Computed values

Crystal	Symmetry	Case	Theory	Remark	Result
filled skutterudite CaFe₄Sb₁₂	-	neutral calcium self-interstitial (Caᵢ), 34-atom host supercell, chemical potentials taken from the elemental phases	MACE-MPA-0 (machine-learned potential)	-	energy of formation 0.69 eV
potassium metaniobate	Pm	lanthanum incorporated on the niobium sublattice (La_{Nb}), 1 out of 6	DFT-LDA	doubtful: it includes the strain energy of another functional's geometry	energy of substitution 4.47 eV
ZrNb₅N₆	P-6m2	neutral vacant niobium site (Va_{Nb}) (site 3 of 3), supercell size: 48 atoms	BLYP	-	DOS within ~0.4 eV of EF 0.303 states/eV per atom
GdCuS2	P21/c	(110) surface, 9.3 Å film	HSE12s	-	EA 3.05 eV